With r²SCAN, we obtain for an O atom (bonded to 2 In and 1 Ga; 3.28 Å from the defect) at an O vacancy holding two H (charge 0; as two H on metals; the missing O was bonded to 2 Ga and 1 Zn; nearest metals Zn at 1.8 Å, Ga at 2.0 Å, Ga at 2.2 Å, In at 3.6 Å and Zn at 3.7 Å) in amorphous InGaZnO<sub>4</sub> quenched at 270 K/ps (remark: such values missed their lab check; a learned potential made the glass; includes a lasting rearrangement of the glass) an electric quadrupole coupling constant C_Q of the O-17 nucleus of 4.01 MHz and a quadrupolar asymmetry parameter η<sub>Q</sub> of 0.23.